Calculated properties

We ran optB86b-vdW on r²SCAN geometries on Al migration by the vacancy mechanism in Ti2N (space group P42/mnm) (on Ti's site, paired with a vacancy of Ti, rich limits set by the pure elements or spontaneous vacancies, ignoring other compounds) (remark: the same calculation in r2SCAN missed its lab check; diffusion in real samples may be far faster) and found that its activation energy of diffusion with equilibrium vacancies, Ti-rich is 5.94 eV and its activation energy of diffusion with equilibrium vacancies, N-rich is 3.76 eV.
We ran PBEsol on r²SCAN geometries on Co diffusion via vacancies in ZrN (space group Fm3̄m, No. 225) (at a N lattice site with a paired N vacancy, rich limits bounded by the pure elements or by spontaneously forming vacancies, no competing compounds included) (remark: the same calculation in r2SCAN missed its lab check; diffusion in real samples may be far faster) and found that its activation energy of diffusion with equilibrium vacancies, Zr-rich is 2.89 eV and its activation energy of diffusion with equilibrium vacancies, N-rich is 5.86 eV.